Calculated properties

Task: estimate the r2SCAN, from the optical spectrum result for cubic Ti3AlC4 in Pm-3m.
Answer: ħω_p (Drude) 4.69 eV

Task: estimate the r2SCAN, from the optical spectrum result for trigonal TmMn2O6 in P-31m.
Answer: ħω_p (Drude) 1.29 eV

Task: estimate the r2SCAN, from the optical spectrum result for hexagonal ZrTaB4 in P6/mmm.
Answer: ħω_p (Drude) 7.38 eV

Q: What does r2SCAN, from the optical spectrum give for full-Heusler Co2FeSn?
A: The ħω_p (Drude) is 6.06 eV.

Task: estimate the r2SCAN, from the optical spectrum result for Rb3Ga2As2 in Immm.
Answer: ħω_p (Drude) 1.57 eV

Q: What does PBEsol, from the optical spectrum give for monoclinic Sc6SbSe5 in C2/m (wavelength: 633, thickness: 10)?
A: The ħω_p (Drude) is 3.97 eV.

Task: estimate the r2SCAN+rVV10, from the optical spectrum result for orthorhombic Ti3Sn.
Answer: ħω_p (Drude) 1.83 eV

Q: What does PBEsol, from the optical spectrum give for Y4SbSe3 in I4/mmm (wavelength: 633, thickness: 10)?
A: The ħω_p (Drude) is 5.17 eV.

Q: What does PBEsol, from the optical spectrum give for orthorhombic Ca3Pd2Ga2 in Pbcm (wavelength: 633, thickness: 10)?
A: The ħω_p (Drude) is 2.30 eV.

Q: What does r2SCAN, from the optical spectrum give for orthorhombic TaPd5 in Cmmm?
A: The ħω_p (Drude) is 3.90 eV.

Q: What does r2SCAN+rVV10, from the optical spectrum give for orthorhombic Zr2Ga3 in Fdd2?
A: The ħω_p (Drude) is 3.32 eV.

Task: estimate the PBEsol, from the optical spectrum result for tetragonal Pd5InAl2 in I4/mmm (wavelength: 633, thickness: 10).
Answer: ħω_p (Drude) 5.91 eV

Q: What does r2SCAN, from the optical spectrum give for hexagonal LiErSn in P63mc?
A: The ħω_p (Drude) is 1.94 eV.

Task: estimate the r2SCAN, from the optical spectrum result for trigonal Y3Zr2N4 in P-3m1.
Answer: ħω_p (Drude) 3.14 eV

Task: estimate the r2SCAN, from the optical spectrum result for tetragonal ZrSnTe in P4/nmm.
Answer: ħω_p (Drude) 2.28 eV

Task: estimate the r2SCAN, from the optical spectrum result for orthorhombic Zr3AlO in Cmcm.
Answer: ħω_p (Drude) 3.61 eV